Calculated properties

orthorhombic PtGe(011) on top of hexagonal BeO(10-10) was studied in r2SCAN+rVV10 (remark: this method failed a lab check: work of separation), where its ideal work of separation equals 0.547 J/m^2.
Within r2SCAN+rVV10, P-3m1 BaMg2P2(0001) on P-3m1 MgAl2C2(0001), fit 2 is found to have an ideal work of separation of 0.848 J/m^2, a shortest distance across the interface of 2.28 angstrom and a dipole potential step across the interface of -0.228 eV.
orthorhombic CaSc₂O₄(100) on top of trigonal ZrSe₂(0001), coincidence cell 2 was studied in r2SCAN+rVV10, where its ideal work of separation equals 0.342 J/m^2, its shortest distance across the interface equals 2.87 angstrom and its dipole potential step across the interface equals -0.607 eV.
Within r2SCAN+rVV10, cubic Pt(111) on top of orthorhombic Cu₂SnTe₃(101) is found to have an ideal work of separation of 2.22 J/m^2, a shortest distance across the interface of 2.57 angstrom and a contact potential of 1.39 eV.
Within r2SCAN+rVV10 with HSE06 band edges, a film of rhombohedral AgInO₂(01-12) on tetragonal SnO₂(100), coincidence cell 3 is found to have a VBO (AgInO₂ relative to SnO₂) of 1.67 eV and a CBO (AgInO₂ relative to SnO₂) of 0.439 eV.
the Zr₀.₆Ba₀.₄O₁.₆/4H-SiC heterojunction was studied in dielectric-dependent PBE0 (remark: a learned potential made the glass), where its calculated insulator band gap equals 5.76 eV.
rhombohedral Ba₃V₂O₈(01-12) on top of orthorhombic AlInN₂(100) [wurtzite (11-20)] was studied in r2SCAN+rVV10, where its ideal work of separation equals 1.13 J/m^2, its shortest distance across the interface equals 1.89 angstrom and its dipole potential step across the interface equals -2.20 eV.
a film of trigonal CaI₂(0001) on orthorhombic Ca₃SiO(110) was studied in r2SCAN+rVV10 with HSE06 band edges, where its VBO (CaI₂ relative to Ca₃SiO) equals -3.89 eV and its CBO (CaI₂ relative to Ca₃SiO) equals -0.168 eV.
orthorhombic TiGe₂(111) on top of hexagonal NiAs(10-10) was studied in r2SCAN+rVV10, where its ideal work of separation equals 1.86 J/m^2, its shortest distance across the interface equals 2.35 angstrom and its contact potential equals -0.600 eV.
hexagonal CaIn₂P₂(0001) contacted by tetragonal NbP(001) was studied in r2SCAN+rVV10 with HSE06 band edges (remark: this method failed a lab check: a barrier's change between two metals on one substrate), where its E_c − E_F at the interface equals 1.03 eV and its E_F − E_v at the interface equals 0.115 eV.
the ZrGe₂/AlGaAs₂(001) contact was studied in r2SCAN with HSE06 band edges (remark: this method failed a lab check: a barrier's change between two contacts on one III–V crystal; this method failed a lab check: a barrier's change between two nitrides or other such compounds on Si or Ge), where its E_c − E_F at the interface equals 1.01 eV and its E_F − E_v at the interface equals 0.731 eV.
trigonal TiSe₂(0001) on top of monoclinic YNbO₄(010) was studied in r2SCAN+rVV10, where its shortest distance across the interface equals 3.02 angstrom and its dipole potential step across the interface equals -0.0527 eV.
Within r2SCAN, Ga₂Si₂O₇ in P2₁/c, #14 is found to have a calculated minimum direct band gap of 4.66 eV.
a film of cubic CdSe(110) on cubic BeTe(100) was studied in r2SCAN+rVV10 with HSE06 band edges, where its VBO (CdSe relative to BeTe) equals -0.922 eV and its CBO (CdSe relative to BeTe) equals -1.92 eV.
cubic RhSi(100) on top of orthorhombic MgTi₂O₅(001) was studied in r2SCAN+rVV10 (remark: this method failed a lab check: work of separation), where its ideal work of separation equals 1.11 J/m^2.
Within r2SCAN+rVV10, monoclinic CoGe(100) on top of GaSe(0001) [P6₃/mmc] (remark: this method failed a lab check: work of separation) is found to have an ideal work of separation of 0.394 J/m^2.
Within r2SCAN+rVV10, tetragonal ZrGeO₄(001) on top of orthorhombic BaCl₂(100) is found to have an ideal work of separation of 0.438 J/m^2, a shortest distance across the interface of 2.71 angstrom and a dipole potential step across the interface of 0.0250 eV.
rhombohedral Bi₂GeTe₄(0001) on top of tetragonal WO₃(001) was studied in r2SCAN+rVV10, where its ideal work of separation equals 0.233 J/m^2, its shortest distance across the interface equals 3.06 angstrom and its dipole potential step across the interface equals -1.31 eV.
R-3 CaSnO3(10-14) on P4/nmm CaHI(001), fit 2 was studied in r2SCAN+rVV10, where its ideal work of separation equals 0.287 J/m^2, its shortest distance across the interface equals 2.99 angstrom and its dipole potential step across the interface equals 0.315 eV.
cubic Al(111) on top of trigonal SiO₂(01-11) was studied in r2SCAN+rVV10, where its shortest distance across the interface equals 1.74 angstrom and its dipole potential step across the interface equals -1.12 eV.
Within r2SCAN+rVV10, cubic Li(110) on top of tetragonal Ti₄O₅(101), coincidence cell 4 is found to have an ideal work of separation of 2.38 J/m^2, a shortest distance across the interface of 1.82 angstrom and a contact potential of -1.16 eV.
Within r2SCAN+rVV10, cubic TmAu(100) on top of hexagonal CdS(10-10), coincidence cell 4 (remark: this method failed a lab check: work of separation) is found to have an ideal work of separation of 1.76 J/m^2.
a film of cubic YPtSb(110) on cubic BeTe(110) was studied in r2SCAN+rVV10 with HSE06 band edges, where its VBO (YPtSb relative to BeTe) equals 1.26 eV and its CBO (YPtSb relative to BeTe) equals -0.476 eV.
Within r2SCAN+rVV10, cubic Ta(110) on top of orthorhombic La₂TiO₅(100) is found to have a shortest distance across the interface of 2.09 angstrom and a dipole potential step across the interface of 2.50 eV.
Within r2SCAN+rVV10, the 2D heterostructure InSe/SnS₂ is found to have an E_bind of 11.9 meV/Å^2, an interlayer separation of 3.45 angstrom and an interlayer dipole step of -0.00354 eV.
Within r2SCAN+rVV10, Cu₆CaGe₂ in P4/mmm, #123 is found to have a W_ad on sapphire(0001) (r²SCAN+rVV10) of 1.85 J/m^2 and a r2SCAN+rVV10 adhesion-to-cohesion ratio on (0001) sapphire of 0.68.
Within r2SCAN+rVV10, monoclinic TaSb₂(20-1) on top of orthorhombic GeAsSe(001) is found to have a shortest distance across the interface of 3.51 angstrom and a dipole potential step across the interface of 0.104 eV.
Within HSE06 + spin-orbit coupling, the Ge–Zn₀.₈₇₅Mg₀.₁₂₅S₀.₁₂₅Se₀.₈₇₅ heterointerface (substrate: GaAs(110)) is found to have a VBO (Ge relative to Zn₀.₈₇₅Mg₀.₁₂₅S₀.₁₂₅Se₀.₈₇₅) of 1.70 eV, a calculated E_g(Ge) of 0.711 eV and a calculated E_g(Zn₀.₈₇₅Mg₀.₁₂₅S₀.₁₂₅Se₀.₈₇₅) of 2.49 eV.
Within HSE06 with r2SCAN's spin-orbit shift, the 2D heterostructure SnO/PtO₂ is found to have a calculated E_g(PtO₂) of 3.43 eV and a calculated E_g(SnO) of 3.96 eV.
cubic PtIn₂(110) on top of SiO₂(001) [I-42d] was studied in r2SCAN+rVV10, where its shortest distance across the interface equals 2.16 angstrom.
Fm-3m Mg2Sn(111) on P63/mmc MoSe2(0001) was studied in r2SCAN+rVV10, where its ideal work of separation equals 0.419 J/m^2, its shortest distance across the interface equals 2.79 angstrom and its dipole potential step across the interface equals -0.719 eV.
Fm-3m Au(111) on Cmc21 Rb2Se3(110) was studied in r2SCAN+rVV10, where its shortest distance across the interface equals 2.55 angstrom and its dipole potential step across the interface equals 1.70 eV.